First-principles data

Crystal	Space group	System	Method	Remark	Result
aluminium nitride	-	Ge-Be pair (Ge$_{\mathrm{Al}}$–Be$_{\mathrm{Al}}$), lowest-energy structure taken separately for each charge	hybrid DFT (HSE06)	its two charges lie on unlike sites or axes; not checked against measurements	(0/1+) CTL above the VBM 0.45 eV; pressure coefficient of the energy separation from the VBM up to the (+1/0) level -17 meV/GPa; d[E$_{C}$ − ε(+1/0)]/dP 60 meV/GPa
tungstic oxide	No. 14	Er incorporated on the W sublattice (Er$_{\mathrm{W}}$)	hybrid DFT (HSE06)	the host's gap is unsure; 4f levels left out	(0/1+) CTL above the VBM 1.01 eV; (0/1+) CTL below the CBM 2.16 eV
interstitial Ge in amorphous Ta$_{3}$N$_{5}$	-	energetically preferred site of each cell, arithmetic mean over cells	PBEsol on r2SCAN geometries	not checked against measurements; a learned potential made the glass; charge or spin leaves the guest in some cells; a charge between them is left out, as it didn't stay on the guest	(2+/4+) CTL above the VBM 0.96 eV
bixbyite indium sesquioxide	No. 206	Se incorporated on the O sublattice (Se$_{\mathrm{O}}$), total magnetic moment 1 μB for q = +3 and 0 μB for q = +2, metastable configuration at q = +2	DFT (r2SCAN)	it has rearranged away from the named sites; one charge is never the lowest (negative U); this method missed its lab check	(2+/3+) CTL above the VBM 0.56 eV; (2+/3+) CTL below the CBM 1.11 eV
elemental silicon	-	Si-Bi pair (Si$_{\mathrm{i}}$–Bi$_{\mathrm{Si}}$), total magnetic moment 1 μB for q = +2 and 0 μB for q = +1, metastable configuration at q = +1	DD-r2SCAN	one charge is never the lowest (negative U); it has rearranged away from the named sites; the pair isn't bound at some charges	(1+/2+) CTL above the VBM 0.41 eV; (1+/2+) CTL below the CBM 0.74 eV
Mg$_{3}$CdTe$_{4}$	No. 215	Sb incorporated on the Te sublattice (Sb$_{\mathrm{Te}}$), atomically ordered alloy	DD-RSH-CAM	spin-orbit coupling matters here, and is left out; this method missed its lab check	(0/1+) CTL above the VBM 0.85 eV; (0/1+) CTL below the CBM 2.50 eV; (1-/0) CTL above the VBM 1.22 eV; (1-/0) CTL below the CBM 2.13 eV
lead zirconate titanate 50/50	No. 160	Ru incorporated on the Zr sublattice (Ru$_{\mathrm{Zr}}$)	hybrid DFT (HSE06)	less sure for a partly filled d or f shell; a charge may not be stable; the host's gap is unsure	(2+/3+) CTL above the VBM 0.25 eV; (2+/3+) CTL below the CBM 3.67 eV; (1+/2+) CTL above the VBM 0.35 eV; (1+/2+) CTL below the CBM 3.57 eV
α-aluminium oxide	No. 167	Sc incorporated on the Al sublattice (Sc$_{\mathrm{Al}}$), lowest-energy structure taken separately for each charge	HSEsol	not checked against measurements	(1-/0) CTL above the VBM 7.74 eV; pressure coefficient of the energy separation from the VBM up to the (0/-1) level 17 meV/GPa; d[E$_{C}$ − ε(0/-1)]/dP 33 meV/GPa
tungstenite (tungsten disulphide)	No. 194	Mo at an interstitial site (Mo$_{\mathrm{i}}$)	hybrid DFT (HSE06)	a lower state may be missing; less sure for a partly filled d or f shell; a charge may not be stable; this method missed its lab check	(1-/0) CTL above the VBM 1.37 eV; (1-/0) CTL below the CBM 0.22 eV
monoclinic HfO2	P21/c	Si on Hf's site next to W on Hf's site, in its lowest form at each charge	DD-r2SCAN	its two charges lie on unlike sites or axes; not checked against measurements	(0/1+) CTL above the VBM 4.21 eV; pressure coefficient of the energy separation from the VBM up to the (+1/0) level 16 meV/GPa; d[E$_{C}$ − ε(+1/0)]/dP -8 meV/GPa
β-gallia	-	Mg-Ge pair (Mg$_{\mathrm{Ga}}$–Ge$_{\mathrm{Ga}}$), lowest-energy structure taken separately for each charge	hybrid DFT (HSE06)	not checked against measurements	(0/1+) CTL above the VBM 0.49 eV; pressure coefficient of the energy separation from the VBM up to the (+1/0) level -10 meV/GPa; d[E$_{C}$ − ε(+1/0)]/dP 57 meV/GPa
baddeleyite (zirconium oxide)	-	Ag incorporated on the Zr sublattice (Ag$_{\mathrm{Zr}}$), total magnetization (μB): 0 for q = -1, 1 for q = -2	DD-r2SCAN	-	(2-/1-) CTL above the VBM 2.31 eV; (2-/1-) CTL below the CBM 3.70 eV
B interstitial impurity inside a free-standing octahedral (1T) SnS$_{2}$ monolayer	-	-	rev-vdW-DF2	such values missed their lab check	(1+/2+) CTL above the VBM -0.42 eV; (1+/2+) CTL below the CBM 1.90 eV; (+2/+1) charge transition level relative to the vacuum level -7.36 eV
4H-carborundum	-	Cl-Al pair (Cl$_{\mathrm{C}}$–Al$_{\mathrm{Si}}$), lowest-energy structure taken separately for each charge	hybrid DFT (HSE06)	not checked against measurements	(0/1+) CTL above the VBM 2.43 eV; pressure coefficient of the energy separation from the VBM up to the (+1/0) level 5 meV/GPa; d[E$_{C}$ − ε(+1/0)]/dP -3 meV/GPa
gallium(III) nitride	-	vacancy-Be pair (V$_{\mathrm{N}}$–Be$_{\mathrm{Ga}}$), total magnetization (μB): 0 for q = +2, 1 for q = +1	DFT (r2SCAN)	one charge is never the lowest (negative U); this method missed its lab check	(1+/2+) CTL above the VBM 0.52 eV; (1+/2+) CTL below the CBM 1.85 eV
an adatom of Ge on free-standing monolayer 2H-MoSe2	-	-	dielectric-dependent range-separated hybrid r2SCAN	the defect holds the carrier little better than the perfect sheet does; such values missed their lab check	(1-/0) CTL above the VBM 2.45 eV; (1-/0) CTL below the CBM -0.01 eV; (0/-1) charge transition level relative to the vacuum level -3.54 eV
indium gallium zinc oxide	No. 10	F-Hf pair (F$_{\mathrm{i}}$–Hf$_{\mathrm{In}}$), cations ordered, In site, first shell of 6 O with mean distance 2.19 Å, m$_{tot}$ = 0 μB at q = +2 and 1 μB at q = +1	DFT (r2SCAN)	the same atoms are lower as another defect; one charge would lose its carrier to a band; this method missed its lab check	(1+/2+) CTL above the VBM -0.85 eV; (1+/2+) CTL below the CBM 2.64 eV
α-quartz GeO2	P3121	Mg on Ge's site, net spin 4 μB at charge +2 and 3 μB at charge +1, in a metastable form at charge +2 and +1	DFT (r2SCAN)	the same atoms are lower as another defect; one charge would lose its carrier to a band; this method missed its lab check	(1+/2+) CTL above the VBM -0.40 eV; (1+/2+) CTL below the CBM 4.62 eV
cubic diamond (carbon)	-	substitutional I (I$_{\mathrm{C}}$)	G0W0@r2SCAN + r2SCAN relaxation energies	the host's gap may be too narrow; not converged with the cell's size; not checked against measurements	(0/1+) CTL above the VBM 3.58 eV
interstitial Ni in amorphous ZrSiO$_{4}$	-	energetically preferred site of each cell, arithmetic mean over cells	DD-PBE0 on r2SCAN geometries	not checked against measurements; a learned potential made the glass	(1+/2+) CTL above the VBM 4.25 eV; (0/1+) CTL above the VBM 5.29 eV
MgZn$_{7}$Se$_{8}$	No. 216	Y incorporated on the Mg sublattice (Y$_{\mathrm{Mg}}$), atomically ordered alloy	r2SCAN with HSE06 band edges + a hydrogenic model with r2SCAN's band mass	the host's gap may be too narrow; this method missed its lab check	(0/1+) CTL above the VBM 2.47 eV; (0/1+) CTL below the CBM 0.02 eV
hafnium zirconate	No. 4	Re incorporated on the Hf sublattice (Re$_{\mathrm{Hf}}$), atomically ordered alloy	hybrid DFT (HSE06)	spin-orbit coupling matters here, and is left out; less sure for a partly filled d or f shell; an unsure finite-size correction; the host's gap may be too narrow	(5-/3-) CTL above the VBM 5.06 eV; (5-/3-) CTL below the CBM 0.68 eV
magnesium aluminum oxide spinel	No. 227	Sb incorporated on the Mg sublattice (Sb$_{\mathrm{Mg}}$)	r2SCAN with HSE06 band edges	an unsure finite-size correction; the host's gap may be too narrow	(2+/3+) CTL above the VBM 2.23 eV; (2+/3+) CTL below the CBM 4.95 eV
luzonite Ga$_{3}$AlAs$_{4}$	-	Bi incorporated on the Ga sublattice (Bi$_{\mathrm{Ga}}$), atomically ordered alloy	r2SCAN with HSE06 band edges	spin-orbit coupling matters here, and is left out; a charge may not be stable	(1+/2+) CTL above the VBM 0.27 eV; (1+/2+) CTL below the CBM 1.40 eV
interstitial Ge in amorphous ZrO$_{2}$	-	energetically preferred site of each cell, arithmetic mean over cells	r2SCAN+rVV10 on r2SCAN geometries	not checked against measurements; a learned potential made the glass; charge or spin leaves the guest in some cells	(0/2+) CTL above the VBM 3.14 eV
MgZn$_{3}$Se$_{4}$	No. 215	Pd at an interstitial site (Pd$_{\mathrm{i}}$), atomically ordered alloy	G0W0@r2SCAN + r2SCAN relaxation energies	a lower state may be missing; less sure for a partly filled d or f shell; the host's gap may be too narrow; not converged with the cell's size; not checked against measurements	(0/1+) CTL above the VBM 1.02 eV
zinc-blende aluminium phosphide	No. 216	vanadium incorporated on the Al sublattice	hybrid DFT (HSE06)	less sure for a partly filled d or f shell; this method missed its lab check	(1-/0) CTL above the VBM 2.05 eV; (1-/0) CTL below the CBM 0.23 eV
cubic yttrium(III) oxide	No. 206	F-Ca pair (F$_{\mathrm{O}}$–Ca$_{\mathrm{Y}}$), lowest-energy structure taken separately for each charge	DFT (r2SCAN)	not checked against measurements	(1-/0) CTL above the VBM 4.58 eV; pressure coefficient of the energy separation from the VBM up to the (0/-1) level 16 meV/GPa; d[E$_{C}$ − ε(0/-1)]/dP 11 meV/GPa
zircon-type ZrSiO$_{4}$	-	Pt incorporated on the Si sublattice (Pt$_{\mathrm{Si}}$)	hybrid DFT (HSE06)	spin-orbit coupling matters here, and is left out; less sure for a partly filled d or f shell; the host's gap may be too narrow	(1+/2+) CTL above the VBM 0.66 eV; (1+/2+) CTL below the CBM 5.80 eV; (0/1+) CTL above the VBM 1.54 eV; (0/1+) CTL below the CBM 4.91 eV; (1-/0) CTL above the VBM 3.09 eV; (1-/0) CTL below the CBM 3.36 eV
sphalerite (zinc(II) sulfide)	-	C incorporated on the S sublattice (C$_{\mathrm{S}}$)	hybrid DFT (HSE06)	a charge may not be stable; the host's gap may be too narrow	(3+/4+) CTL above the VBM 0.08 eV; (3+/4+) CTL below the CBM 3.30 eV; (1-/0) CTL above the VBM 1.03 eV; (1-/0) CTL below the CBM 2.35 eV
monoclinic As2Se3	P21/c	Nb on As's site, on the 4e site with 3 Se neighbours at a mean 2.43 Å	r2SCAN+rVV10 with HSE06 band edges	less sure for a partly filled d or f shell	(1+/2+) CTL above the VBM 0.52 eV; (1+/2+) CTL below the CBM 1.48 eV; (0/1+) CTL above the VBM 0.88 eV; (0/1+) CTL below the CBM 1.11 eV
Ge$_{4}$Se$_{3}$S	No. 2	N incorporated on the Se sublattice (N$_{\mathrm{Se}}$), ordered-alloy cell, site 2i, Ge coordination number 3, mean interatomic distance to these Ge atoms 2.56 Å	r2SCAN+rVV10 with HSE06 band edges + a polaron self-interaction correction	may be too deep; this method missed its lab check	(1-/0) CTL above the VBM 0.16 eV; (1-/0) CTL below the CBM 1.30 eV